[r2SCAN+rVV10] TlGeCl3 (P21/m): electron effective mass in a direction tilted 3 degrees from the a axis = 0.54 m0, effective electron mass in the b direction = 0.97 m0, electron effective mass at 3° from c* = 12 m0
[r2SCAN+U] Ac₂CoPuO₈ (P-1): electron effective mass at 11° from c* = 1.2 m0, electron effective mass m* along a direction tilted 16° from the reciprocal axis b* = 3.1 m0, electron effective mass in a direction tilted 17 degrees from the a axis = 4.4 m0
[r2SCAN+rVV10] PaOCl (R-3m): ab-plane effective electron mass = 2.2 m0, conduction-band effective mass along c = 38 m0
[r2SCAN meta-GGA] MgPdTeO₆ (P-31c): ab-plane effective electron mass = 2.6 m0, conduction-band effective mass along c = 5.1 m0
[r2SCAN meta-GGA] rhombohedral barium carbodiimide: ab-plane effective electron mass = 0.74 m0, conduction-band effective mass along c = 1.2 m0
[r2SCAN+rVV10] BaGa₂Se₂S₂ (Cccm): effective electron mass in the b direction = 0.40 m0, m_e* along a = 0.40 m0, conduction-band effective mass along c = 0.51 m0
[r2SCAN+rVV10] C₁₀H₈N₂ (P2₁/c): m_n* at 16° to the bc-plane normal = 2.6 m0, electron effective mass at 16° from the c axis = 5.7 m0, effective electron mass in the b direction = 8.5 m0
[r2SCAN+rVV10] C₆H₂Cl₃NO₂ (P-1): effective electron mass at 12° to the [111] direction = 12 m0, effective electron mass at 23° to the [11−1] direction = 24 m0